near-interface Si dangling bond backed by three Si, HfO2 on Si(001), 0.6 Å into the Si from interface 1, the upper (001) face of Si against HfO2, total charge 0, reaction: Si-F + H2O → Si-OH + HF by HISS (remark: one path at one site in one model; the bonds that change differ from those named; an end point may not be fully relaxed; not checked against measurements) → energy of the reaction's starting structure, taking the isolated uncharged passivated site plus H2O in vacuum as zero -0.07 eV